First-principles data

[r2SCAN+rVV10] near-interface oxygen interstitial in a-HfO2/ML-WS2, 0.1 Å into the monolayer WS2 from interface 1, bonded to 1 S at charge 0, bonded to 1 H + 1 Hf at charge -2 (remark: one site in one model; a metastable level in HSE06; the same calculation in HSE06 missed its lab check): transition level above valence band of monolayer WS2 (0/-1) = 1.59 eV